Formula & Symmetry & Functional & Result \\
\hline
Ti$_4$K$_4$OI$_{12}$ & Cm & r2SCAN+U+rVV10 & convex hull distance ΔE$_{hull}$ 32 meV atom⁻¹; crystal density 4.15 g/cc; formation energy with SOC -1.378 eV per atom \\
Mg$_8$InBi$_6$ intermetallic & R$\bar{3}$ & r2SCAN+rVV10 & C$_{abs}$/V of a small sphere in water (400–700 nm) 7.5 μm²/μm³; C$_{abs}$/V of a small sphere in water (700–1350 nm) 2.5 μm²/μm³ \\
tantalum rhodium telluride (TaRhTe$_4$) & Pmn2$_1$ & r2SCAN+rVV10 & number of electrons in occupied 5p states per Te atom 4.1; centre of gravity of the occupied Te 5p states with respect to the Fermi energy -3.46 eV \\
ZrRhAu intermetallic & I4mm & r2SCAN & N_4d(E$_F$) of Zr in states/(eV·Zr atom) 0.71; N_4d(E$_F$) of Rh in states/(eV·Rh atom) 0.77; N_5d(E$_F$) of Au in states/(eV·Au atom) 0.044 \\